Calculated properties

When In3VO6 (R-3) is calculated with r²SCAN, the B0 is 176 GPa.
When Cu2GaBS4 (I-4) is calculated with r²SCAN, the B0 is 101 GPa.
We ran r²SCAN on Ce3Os (Pnma) and found that its B0 is 34 GPa.
We ran r²SCAN on L12 LiAu3 and found that its B0 is 114 GPa.